DFT results

According to GGA-PBEsol, Ag substituting for Al at the Σ3 (112)[1-10] symmetric tilt grain boundary in CsCl-type NiAl (1.24 solute atoms per nm²) (remark: not checked against measurements) has a segregation energy from the same sort of site in bulk NiAl (negative if bound) at the most stable site of -0.38 eV.